Calculated properties

| Compound | Space group | Theory | Remark | Result |
|---|---|---|---|---|
| cubic AgBr(110) grown on cubic AlAs(110), coincidence cell 2 | - | r2SCAN+rVV10 | - | work of separation 1.21 J/m²; shortest distance across 2.48 Å; interface dipole 0.319 eV |
| tetragonal KAlF₄(001)/sillenite Bi₁₂GeO₂₀(100) heterointerface | - | r2SCAN+rVV10 with HSE06 band edges | - | valence offset (film less substrate) -2.71 eV; conduction offset (film less substrate) 3.62 eV |
| Al1 W3 Zr2 | P6₃/mmc | DFT (r2SCAN) | - | volume 18 Å³/atom |
| rhombohedral Ba₃As₂O₈(0001)/foordite SnNb₂O₆(100) heterointerface | - | r2SCAN+rVV10 with HSE06 band edges | - | valence offset (film less substrate) -1.37 eV; conduction offset (film less substrate) 2.42 eV |
| rhombohedral BaNiF₆(112̄0)/rhombohedral SrNiF₆(112̄0) heterointerface | - | r2SCAN+rVV10 with HSE06 band edges | - | valence offset (film less substrate) -0.170 eV; conduction offset (film less substrate) -0.0241 eV |
| a-HfSiO₄ with a Pt₃Si metal gate | - | DFT (r2SCAN) | a learned potential made the glass | work function of the parted electrode 5.15 eV; unrelaxed work of separation 0.697 J/m² |
| α-In₂Se₃ monolayer (tetrahedral In down) in contact with Pt(111) | - | r2SCAN+rVV10 with HSE06 band edges | this method failed a lab check: a barrier's change between two contacts, against spectra | electron barrier 0.644 eV; hole barrier 0.893 eV |
| Pnma YF3(101) on C2/c LaNbO4(22-1) | - | r2SCAN+rVV10 with HSE06 band edges | - | valence offset (film less substrate) -2.90 eV; conduction offset (film less substrate) 2.15 eV |